Computed values

formula & case & functional & remark & result \\
\hline
α-cristobalite SiO₂(101) slab bearing 4.9 single silanols (≡Si-OH) per square nanometer of surface & band of the rock of CH3 bonded to C (mixed with the wag of CH2 bonded to C and Si; one mode per cell) at the reacting site after the step O-H* + Si(nPr)(OMe)3 → O-Si(nPr)(OMe)2* + MeOH, 1.6 nm² cell & r2SCAN+rVV10 & the product may have lower forms & assigned motion's contribution to the vibrational band 45 % \\
amorphous InGaZnO4 of low density (4.75 g/cm³) & O atom (bonded to 2 In and 1 Ga; 3.49 Å from the defect) at an O vacancy holding one H (charge -1; as H on metal; the missing O was bonded to 3 In; nearest metals In at 1.6 Å, In at 1.9 Å, In at 2.1 Å, Zn at 3.0 Å and Zn at 3.3 Å) & r²SCAN & such values missed their lab check; a learned potential made the glass; it may ionize in a larger cell; metals trap two of the electrons, and in HSE06 such forms are almost never as stable as charge +1 & NQCC C_Q for ¹⁷O 3.34 MHz; quadrupole asymmetry parameter η 0.72 \\